Simulation summary

Compound & Space group & System & Theory & Result \\
\hline
monoclinic Cs$_{2}$GeSe$_{4}$ & C2/m & n-type conduction & r²SCAN + SOC & Seebeck coefficient at 300 K and a carrier concentration of 1e+18 cm⁻³ -598 uV/K; Seebeck coefficient at 300 K and a carrier concentration of 1e+19 cm⁻³ -400 uV/K; Seebeck coefficient at 300 K and a carrier concentration of 1e+20 cm⁻³ -205 uV/K; Seebeck coefficient at 300 K and a carrier concentration of 1e+21 cm⁻³ -26 uV/K \\
monoclinic Rb$_{2}$Si$_{2}$S$_{5}$ & C2/c & - & r²SCAN+rVV10 and r²SCAN & electron Fröhlich coupling constant 3.70; electron polaron binding energy 79 meV; polaron effective mass m*$_{p}$ (electron) 2.7 m_e; mean polar LO phonon energy 20 meV \\